Calculated properties

According to PBE, the AlGaNAs (11-20) surface in P3m1, trigonal (5.4 Å thin film) has a CBM depth below vacuum of 4.6 eV.

According to r2SCAN+rVV10, an ultrathin sheet of W₃S₄Se₂ in Cm, monoclinic (number of layers: 1) (remark: doubtful) has a CBM depth below vacuum of 4.0 eV.